DFT results

[HSE06-D3(BJ)//r²SCAN+rVV10] amorphous SiO₂ surface with 4.1 fluorine atoms per square nanometer, etch step (*O)SiF3 + HF(g) + H2O(g) → *OH + H2O(g) + SiF4(g) (HF breaking the last Si-O back bond, with H2O as the proton's relay; once the site has reacted with 1 HF), at the Si that starts bonded to F at 1.56, F at 1.57, F at 1.57 and O at 1.61 Å, whose 1.61 Å bond breaks, 1.45 nm² cell (remark: one edge is a state of the slab's back; one patch of a glass that a learned potential made; one site of one small amorphous model; the surface is metastable, as it has a lower form): calculated gap between the highest occupied and lowest unoccupied levels of the thin slab before reaction, including surface states = 7.62 eV, vacuum-aligned HOMO level of the starting slab = -9.85 eV, pre-reaction lowest unoccupied energy level of the slab with respect to vacuum = -2.23 eV, calculated band gap Eg of the thin slab after reaction (surface states included, any gas-phase product removed) = 7.54 eV, highest occupied energy level of the slab relative to vacuum after the reaction step and removal of any gaseous product = -9.29 eV, bottom of the slab's unoccupied states relative to vacuum at the end of the step, with any evolved gas removed = -1.75 eV
[HISS] interstitial Cl in amorphous In-Ga-Zn oxide (In:Ga:Zn = 10:1:1), at a site where it rests at charge -1 as a chloride ion, with Cl bonded to In at 2.64 Å, In at 2.72 Å, In at 2.94 Å, Fermi level at the conduction band minimum, against ½Cl2 (remark: a learned potential made the glass; not checked against measurements; one site in one model; includes a lasting rearrangement of the glass): formation energy at charge -1 = -1.35 eV
[HISS] near-interfacial O vacancy in the Al₂O₃/InAs(001) heterostructure (In-terminated substrate), 3.2 Å into the amorphous Al2O3 from interface 2, the lower cation-terminated (001) face of InAs against Al2O3, at a site bonded to 3 Al, Fermi level at the VBM of InAs, against O2 molecules (remark: one site in one model; includes a wider rearrangement of the stack; a nearby site is lower; a lower state of another sort isn't counted; a lower structure may be missing; not checked against measurements): formation energy of the defect with charge q = +2 = 1.79 eV
[optB86b-vdW on r²SCAN geometries] MoC in P6̄m2, #187, solute Ga atoms, rich limits set by the pure elements or spontaneous vacancies, ignoring other compounds (remark: the same calculation in r2SCAN missed its lab check): equilibrium activation energy Q for diffusion via C vacancies in the Mo-rich limit, measured from its lowest-energy site = 3.76 eV, equilibrium Ea for C-vacancy-assisted diffusion from the ground-state site, C-rich = 5.11 eV
[ωB97M-V//ωB97X-D3(BJ)] gaseous Ru(NH2)(hfac)(CO)2, name: amidodicarbonyl(hexafluoroacetylacetonato)ruthenium: energy change on structural relaxation of the cation after vertical ionization = -0.67 eV, E(anion//anion) − E(anion//neutral) = -0.65 eV
[r²SCAN+rVV10] Mg-Si co-doped wurtzite Al₀.₇₅Sc₀.₂₅N with 8.33% Mg and 8.33% Si on the cation sites, stress-free, one quasi-random Al28Sc12Si4Mg4N48 cell, lowest unconstrained path found for polarization reversal in 48 formula units (remark: not checked against measurements): polarization reversal barrier = 68.2 meV per formula unit
[PBEsol] OH/H-terminated Si(100)-(2×1) (one of each per dimer, all OH on the same side of the dimer row), band of the Si-O stretch of O bonded to Hf and Si (mixed with the symmetric Hf-O stretch of O bonded to Hf and Si; the higher in wavenumber of 2 such; one mode per cell) at the reacting site after the step O-H* + O-HfCl3* → (O)2HfCl2* + HCl (earlier: HfCl4 binds at O-H and loses Cl as HCl), 1.2 nm² cell (remark: the product may have lower forms): mean bond distance of the stretching bonds = 1.681 Å
[TASK on r²SCAN geometries] crystalline ZnSe (F-43m) containing 6.25 Cl_Se impurities per hundred Se sites (1.4×10²¹ cm⁻³), periodic array of neutral dopants, at the undoped r2SCAN lattice, no spin-orbit coupling (remark: not checked against measurements; the sampled k-points may miss some valleys): EF − E_CBM = 1.211 eV
[ωB97M-V/C-PCM//B3LYP-D4] the aqueous cleavage of the Ti-O bond of Ti(OH)3-OTi(OH)3 (a cluster model of TiO2) by Cl⁻, 3 further explicit waters, etchant at 1 mol/L, a path on which the metal first binds the new group (remark: this method missed its lab check; the metal has fewer neighbors than in many solids, so may react far more easily than its film; the metal may hold too few waters; ωB97M-V's barriers on metals are below measured ones; forms with a further bridge, which can be much lower, were left out): Gibbs free energy barrier at 25 °C (largest rise from the reactants or any preceding minimum) = 54.4 kJ mol⁻¹, log10 k (Eyring, per bond, k in s⁻¹, 25 °C, 1 M etchant) = 3.3
[HSE06] monoclinic ZrO₂, pair made of a La-on-Zr substitution and H in an interstitial position, charge -1, spin 1/2, about C1 symmetry, nucleus: Zr with 7 O at 2.14 to 2.23 Å and 1 H at 2.37 Å, with the most spin (remark: hardly checked against measurements for such a metal; this charge is never the stable one; much of the isotropic part may be the PAW potential's error; the isotropic part is numerically unsure by about 3 MHz; the orbital term is left out, and may be large; the isotropic part lacks core polarization): isotropic component of the ⁹¹Zr hyperfine tensor = 62.4 MHz
[r2SCAN] amorphous In-Ga-Zn oxide (In:Ga:Zn = 5:1:3), O atom (bonded to 4 In at 2.09 to 2.29 Å) (the lower in coupling of 2 such), defect-free, quenched sample 6 (remark: such values missed their lab check; a learned potential made the glass): oxygen-17 quadrupolar coupling C_Q = 1.56 MHz, quadrupolar asymmetry = 0.43
[ωB97M-V/SMD//B3LYP-D4] intermediate in the aqueous cleavage of the Si-O bond of SiF-O at a corner of the prism Si6O9, on the edge between its two triangles, whose other corners bear H (a cluster model of SiO2) by OH⁻, 3 further explicit waters, etchant at 1 mol/L, associative path; at this point: adduct: Si(central)–O(leaving) Wiberg index = 0.63, IAO atomic charge at the Si centre = 1.90 e, IAO charge q(O) of the leaving atom = -1.01 e
[DD-PBE0 on r²SCAN geometries] an extra Ga atom in amorphous SiOₓ with x = 1.75, Fermi level at mid-gap (remark: not checked against measurements; the glass is a bond-switching model): equilibrium charge state = 1 e
[ωB97M-V/SMD//B3LYP-D4 with no outer waters] [Pt(C₂O₄)(OH)(H₂O)]⁻ dissolved in water, square planar, singlet, ligand bound by 2 carboxyl O; ligand, in any protonation state: oxalate: lowest Wiberg bond index (WBI) among the Pt–carboxyl O bonds = 0.33, highest Pt–O(carboxyl) Wiberg bond order = 0.42, Pt–OH Wiberg bond index = 0.50, WBI for the Pt–O_water bond = 0.32
[ωB97M-V//r²SCAN+rVV10] (110) NiF₂, reaction Ni* + F* + Ga(NMe2)3(g) → Ni(NMe2)* + GaF(NMe2)2(g) at a top Ni atom (originally bonded to 5 F), 1.20 nm² cell (remark: not checked against measurements): energy change on ligand uptake = 0.69 eV
[PBEsol at r²SCAN's lattice] HfO2 in Pca21, N on O's site next to Sr on Hf's site, charge +2, at a 3-fold site of O, C1 symmetry, local vibrational mode: the highest of 2 (remark: its lab check passed, but had no case like this): wave number within the harmonic approximation = 1108 cm^-1
[r²SCAN on HSE06 geometries] BN in F-43m, Cu on B's site, charge -1, spin 1/2, about Cs symmetry, nucleus: B with 4 N at 1.49 to 1.58 Å, 2.6 Å from the atom with the most spin (remark: in a test radical the isotropic part was over 25% off the all-electron value): isotropic component of the boron-11 hyperfine interaction = 0.68 MHz, b(¹¹B) (A∥ = a + 2b) = 1.23 MHz
[optB88-vdW on rev-vdW-DF2 geometries] bare MgO(100), ordered monolayer of the carboxylic acid C5H10O2 (R-COOH → RCOO* + H*, R = butyl, H* on a surface anion) (remark: not checked against measurements; a small difference, which magnifies errors): incremental reaction energy per added molecule (3.25 → 3.79 nm⁻², negative if exothermic) = -1.7 eV, incremental reaction energy per added molecule (3.79 → 4.55 nm⁻², negative if exothermic) = -2.5 eV
[rev-vdW-DF2] HCOO on N(CH₃)₂/Mo(321) at a precoverage of 3.6 N(CH₃)₂/nm², 1.11 nm² cell: Bader charge on the adsorbate (net) = -1.33 e, change in work function due to adsorption = 0.04 eV, wavenumber of the stiffest harmonic adsorbate mode = 2989 cm^-1
[HSE06//r²SCAN+rVV10] AlN(10-10), with one OH on each top Al and one H on each top N, after adsorbing 6.5 HCl per nm², 0.93 nm² cell (remark: a rebuilt layer, which a real surface needn't reach; the starting surface has a lower form): E_vac(modified) − E_vac(unmodified), each relative to the potential deep in the slab = -0.82 eV
[r2SCAN] rhombohedral YOF, Au in an interstitial position: closest gold–oxygen distance, charge state +4 = 2.05 Å, closest gold–oxygen distance, charge state +3 = 2.05 Å, closest gold–oxygen distance, charge state +1 = 2.07 Å
[r²SCAN+rVV10] slab model of the monoclinic HfO₂ (1̄11) surface (P21/c, free-standing, 6 cation layers), bare, doped with 2 Sm for Hf and 1 O vacancy per 44 Å² cell, dopants in the middle layers (remark: not checked against measurements): dopant-induced mean bond-vector change of cation layer 1 (counted from each surface and averaged over both faces) = 0.09 Å, dopant-induced mean bond-vector change of cation layer 2 (counted from each surface and averaged over both faces) = 0.13 Å, dopant-induced mean bond-vector change of cation layer 3 (counted from each surface and averaged over both faces) = 0.30 Å
[r²SCAN+rVV10//rev-vdW-DF2] elementary step CH₃OH* → CH₃* + OH* over Ru(0001) in the presence of 2.9 preadsorbed PF₃ species per nm², 1.02 nm² cell (remark: the same calculation in rev-vdW-DF2 missed its lab check on clean surfaces' barriers; the program warned about an electronic state): reaction barrier measured from the adsorbed reactant = 1.69 eV, reverse barrier referenced to the products adsorbed separately = 2.66 eV, ETS relative to the gas-phase reactant = 0.61 eV, ETS(covered) − ETS(clean), both relative to the gas phase = -0.29 eV
[rev-vdW-DF2] amorphous InGaZnO₄ with 6.9 OH/nm², band of the Mo-Cl stretch of Cl bonded to Mo (mixed with the In-O stretch of OH bonded to Ga and In; one mode per cell) at the reacting site before the step O-MoO2Cl* + H2O → O-MoO2(OH)* + HCl (earlier: MoO2Cl2 binds at O-H and loses Cl as HCl), 1.2 nm² cell (remark: one small patch, and a learned potential made the glass): mean bond distance of the stretching bonds = 2.332 Å
[HSE06 on r²SCAN geometries] amorphous In-Ga-Zn oxide (In:Ga:Zn = 3:2:1), O atom (bonded to 2 In, 1 Ga and 1 Zn; 3.97 Å from the defect) at interstitial H (charge -1; as a hydroxyl; nearest metals In at 2.6 Å, In at 2.6 Å, Ga at 2.7 Å, In at 2.7 Å and Ga at 3.0 Å) (remark: such values missed their lab check; a learned potential made the glass; it may ionize in a larger cell; metals trap two of the electrons, and in HSE06 such forms are almost never as stable as charge +1; the sign means little, as η is near 1): oxygen-17 quadrupolar coupling C_Q = -3.43 MHz
[HSE06] ordered In₀.₂₅Al₀.₇₅P in P4̄3m, #215, Bi-on-P substitution, an ordered alloy: E_ZPL (electron capture, initial charge +1) = 2.18 eV, lattice relaxation energy for electron capture by the +1 charge state = 0.29 eV, ⟨ħω⟩ (e⁻ capture, initial q = +1) = 30 meV, Huang–Rhys factor (lower bound) for electron capture in the +1 charge state = 9.7, classical electron capture barrier ΔEb (initial charge +1) = 3.11 eV, PL band maximum ħω_max for radiative capture of a CBM electron in charge state +1 = 1.89 eV
[r²SCAN ΔSCF on r²SCAN+rVV10 geometries] uncovered (110) face of tantalum, O atom (in C5MoO5; bonded to C; one of 2 alike) of the adsorbed product of the step Mo(CO)6 → Mo(CO)5* + CO*, coverage 0.81 per nm² (remark: not checked against measurements; the product may have lower forms): initial-state part of the O 1s shift (relative to O bonded to C in gaseous hexacarbonylmolybdenum, after adding the adsorbate-free surface's work function) = -0.35 eV
[HSE06-D3(BJ)//r²SCAN+rVV10] HfF4(-111), reaction HfCl4* → Hf vacancy + HfCl4(g) at a top Hf atom (originally bonded to 6 F), 1.78 nm² cell (remark: not checked against measurements; a state may be metastable): etch product desorption energy = 1.89 eV
[HSE06] beta-Si₃N₄, Ta in an interstitial position, net spin 2 μB at charge +3 and 3 μB at charge +2 (remark: such energies were too low in their lab check): vertical emission energy for radiative electron capture at charge state +3 = 4.62 eV, E_abs for electron photoemission to the conduction band from q = +2 (vertical) = 5.55 eV, photon energy of vertical emission on hole capture at charge +2, if radiative = 0.21 eV, vertical hole photoionization energy of the defect in charge state +3 = 1.15 eV
[RPBE] fcc Ni, migration of the Ta_{Ni}–V_{Ni} pair, path: the lowest for long-range travel: migration energy = 0.99 eV
[B3LYP-D4/C-PCM with 12 explicit outer waters] Pd(C₁₀H₁₂N₂O₈)²⁻ ion in water solution, square planar, singlet, ligand bound by 2 amine N and 2 carboxyl O; ligand, in any protonation state: ethylenediaminetetraacetate: mean palladium–amine nitrogen bond length = 2.034 Å, average Pd–O bond distance for coordinated carboxy groups = 2.054 Å, nHB donated to outer-shell waters = 0.00, number of hydrogen bonds donated to the solute by outer-shell water molecules = 10
[r2SCAN] amorphous In-Ga oxide (In:Ga = 1:1), O atom (bonded to 1 In and 2 Ga; 3.00 Å from the defect) at an O vacancy with one H 4.3 Å away (charge -1; as H on metal; the missing O was bonded to 1 In and 2 Ga; the metals nearest to the vacant site are Ga at 1.6 Å, Ga at 1.7 Å, In at 1.8 Å, Ga at 2.7 Å and Ga at 4.2 Å) (remark: not checked against measurements; a learned potential made the glass; metals trap two of the electrons, and in HSE06 such forms are almost never as stable as charge +1; without the cell's charged background, about 0.2 eV higher per unit of positive charge; with the core hole its sign may differ): initial-state O 1s binding energy relative to the average for oxygen in the defect-free film = -0.01 eV, change in the atom's initial-state O 1s binding energy on introducing the defect = -0.24 eV